{"formula": "RuNi₂Cu₂(112̄0) slab", "sg": "R3̄m", "case": "6.4 Å film", "xc": "HSE06", "density of states within about 0.2 eV of the Fermi level [states/eV per atom]": 0.337, "spin polarisation near the Fermi level [%]": -32.59, "largest spin moment on one atom [μB]": 1.211}
{"formula": "EuCdPb(112̄0) slab", "sg": "P6₃mc", "case": "7.5 Å film", "xc": "HSEsol", "work function [eV]": 3.82}
{"formula": "lenaite (AgFeS₂)", "case": "neutral S monovacancy, 40-atom cell", "xc": "LDA", "net spin moment of the cell [μB]": 0.000, "largest spin moment on one atom [μB]": 3.295}
{"formula": "KNaPdAs₂", "sg": "Cmcm", "xc": "MACE-MPA-0 (machine-learned potential)", "energy of formation [eV per atom]": -0.51}